[PET-MAD-S 1.6 (machine-learned potential)] Mo2GaB in No. 194: atomic volume = 13.6 Å^3/atom